DFT results

crystal  space group  case  functional  remark  result
rutile GeO2  P42/mnm  Au on Ge's site, charge 0, spin 1/2, about C2h symmetry, nucleus: Ge with 6 O at 1.86 to 1.91 Å, 3.47 Å from the atom with the most spin, mean of 4 alike  HSE06 hybrid DFT  the isotropic part lacks core polarization  germanium-73 hyperfine tensor eigenvalue closest to zero -1.29 MHz; intermediate-magnitude principal value of the ⁷³Ge hyperfine tensor -1.32 MHz; largest-magnitude principal value of the ⁷³Ge hyperfine tensor -1.74 MHz
tetragonal PbTiO<sub>3</sub>  -  Ba<sub>Ti</sub>  HSE06 hybrid DFT  the host's gap is unsure  (0/−2) CTL above the VBM 0.60 eV; (0/−2) CTL below the CBM 2.51 eV
diamond-cubic Ge  Fd-3m  As on Ge's site next to a vacancy of Ge, at the measured lattice, charge -1  r2SCAN meta-GGA  such values missed their lab check; the ground state's spin is unsure; one k-point can split like atoms by about 0.3 eV  initial-state Ge 2p core-level binding energy shift relative to pristine bulk, averaged over 2 atoms at 4.1 Å from the defect center (highest value among 3 inequivalent site types at that distance) -0.17 eV; initial-state Ge 2p core-level binding-energy shift relative to the perfect crystal (single atom 4.9 Å from the defect center, lower value of the 2 inequivalent sites at that distance) -0.47 eV; Ge 2p BE(defective) − BE(pristine), initial state only, single atom, higher-valued of 2 kinds of site at 4.9 Å from the defect centre -0.32 eV; initial-state shift in Ge 2p core-electron binding energy (ΔCEBE) from its perfect-crystal value, for a single atom 5.0 Å from the defect center -0.31 eV; initial-state shift in Ge 2p core-electron binding energy (ΔCEBE) from its perfect-crystal value, for a single atom 5.8 Å from the defect center -0.32 eV
protonolysis reaction Ti(CH<sub>3</sub>)Cl<sub>3</sub>(g) + HI(g) → TiCl<sub>3</sub>I(g) + CH<sub>4</sub>(g)  -  -  r²SCAN-D4//ωB97X-D3(BJ)  the same calculation in ωB97M-V missed its lab check on activation energies  activation enthalpy at 298 K relative to the separated reactants on the singlet surface 44.5 kJ/mol
Cu<sub>3</sub>Sn  Pmmn, no. 59  D0a structure, axes b < c < a, in shear on (010) along [100], other stresses relaxed  GGA-PBEsol  not checked against measurements  γ<sub>eng</sub> at τ<sub>peak</sub> 17.5 %
6-layer MoS<sub>2</sub> (stacking AbA, CaC, AbA, BcB, CaC, AbA)  -  sites lettered from the bottom, anions in capitals  HSE06 on r²SCAN+rVV10 geometries  not checked against measurements  change in average atomic-site electrostatic potential from layer 1 to layer 2 (numbered from the bottom up) 56.0 mV; change in average atomic-site electrostatic potential from layer 2 to layer 3 (numbered from the bottom up) -50.5 mV; change in average atomic-site electrostatic potential from layer 3 to layer 4 (numbered from the bottom up) -51.8 mV; change in average atomic-site electrostatic potential from layer 4 to layer 5 (numbered from the bottom up) -51.7 mV; change in average atomic-site electrostatic potential from layer 5 to layer 6 (numbered from the bottom up) -56.7 mV
amorphous mixed oxide of indium, gallium and zinc in the atomic proportions 2:3:1  -  O atom (bonded to 2 In and 1 Ga at 1.79 to 2.19 Å), defect-free, quenched sample 7  r2SCAN meta-GGA  such values missed their lab check; a learned potential made the glass  NQCC C_Q for ¹⁷O 6.21 MHz; EFG asymmetry parameter η 0.06
Sn at the Mo/TaN coincidence phase boundary, (110) plane of Mo against the Ta-terminated (0001) plane of WC-type TaN  -  one solute atom per 1.05 nm², matched at 15:14 surface cells, rotated by 0.4°, TaN strained by 1.4% and -0.7%  r2SCAN meta-GGA  not checked against measurements; an idealized interface, with no sites tried inside the TaN; the host has moments that may be an artifact  E<sub>seg</sub>^FS, solute from a bulk substitutional site in Mo to the Mo fracture surface (negative = binding) -2.44 eV